First-principles data

Compound & Case & Theory & Remark & Shortest bond from adsorbate C to surface Mo [Å] & C-O bond length within the adsorbate [Å] \\
\hline
CO adsorbed on the Mo(110) surface with 2.3 preadsorbed acetylacetonate ligands per nm² & 1.75 nm² cell, acac: acetylacetonate & rev-vdW-DF2 & the layer has a lower arrangement that the search missed & 2.00 & 1.19 \\